Computed values

Crystal  Functional  Result
Sb_Si at the a-Ti$_{0.50}$Si$_{0.50}$/Si contact (plane 5, site 4, 4 Si neighbours, sample 14)  r2SCAN  volume added by the dopant 7.57 Å³; energy left once the dopant is taken out 0.00015 eV; volume change left once the dopant is taken out, in size 0.22 Å³
Al for Si in plane 3 (site 1, with 1 Ge and 3 Si as neighbours) at a contact of amorphous Ti0.50(Si,Ge)0.50 on Si0.5Ge0.5, wide sample 3  r2SCAN (VASP, unrelaxed, k points: 3)  segregation energy from the bulk -0.12 eV; shift of the electron barrier 0.177 eV
B for Si in plane 3 (site 1, with 2 Ge and 2 Si as neighbours) at a contact of amorphous Ti0.62(Si,Ge)0.38 on Si0.5Ge0.5, sample 1  r2SCAN (our DFT code, on VASP's structure)  segregation energy from the bulk -0.09 eV; shift of the electron barrier 0.441 eV
Se diffusion along Si⁴⁺–N_O–Si⁴⁺ in a-SiO$_2$ (model B, crossing 1, ∠Si–O–Si = 114°) at strain ε = -2.1%  HSE06  formation energy relative to the atom in crystalline Si -0.73 eV; energy change in the hop -0.140 eV; migration barrier 0.62 eV